Computed values

Within r²SCAN, cobalt monoaluminide (CoAl) (Pm$\bar{3}$m) (stretched equally in all directions within (111), thickness unconstrained) (remark: run without spin, though a magnetic state lies lower at the highest stress) is found to have an in-plane normal stress component parallel to [1$\bar{1}$0] at the stress maximum (positive if tensile) of 37.2 GPa, an in-plane normal stress perpendicular to [1$\bar{1}$0] at maximum stress (tension positive) of 37.2 GPa, a d$_{min}$(Co–Al) at peak stress (neighbor pairs of the unstrained lattice) of 2.34 angstrom, a maximum Co–Al bond length at peak stress (bonds as defined in the unstrained crystal) of 2.87 angstrom, a minimum Co–Co distance at maximum stress among atoms that are neighbors in the unstrained crystal of 3.17 angstrom and a length of the longest original Co–Co bond at the stress maximum of 3.17 angstrom. zinc monoxide (ZnO) (P6$_{3}$mc) (wurtzite, equibiaxial tensile strain in the (10$\bar{1}$0) plane, out-of-plane stress relaxed) was studied in r²SCAN (remark: past the first instability in r2SCAN), where its in-plane normal stress component parallel to [$\bar{1}$2$\bar{1}$0] at the stress maximum (positive if tensile) equals 18.6 GPa, its in-plane normal stress perpendicular to [$\bar{1}$2$\bar{1}$0] at maximum stress (tension positive) equals 26.1 GPa, its d$_{min}$(Zn–O) at peak stress (neighbor pairs of the unstrained lattice) equals 2 angstrom and its maximum Zn–O bond length at peak stress (bonds as defined in the unstrained crystal) equals 2.22 angstrom.